Computed values

zinc metaarsenite (ZnAs<sub>2</sub>O<sub>4</sub>) (No. 14), O<sub>i</sub> center | r2SCAN+rVV10 with HSE06 band edges (remark: further charges may be stable) | (0/2-) charge transition level above the VBM: 3.45 eV | (0/2-) charge transition level below the CBM: 1.40 eV